{"compound": "Pb8Se3Te5", "space_group": "P2/m", "system": "neutral Te vacancy (site 1 of 3), 32-atom cell, from the pure elements", "method": "rev-vdW-DF2", "remark": "doubtful", "formation energy [eV]": 2.3}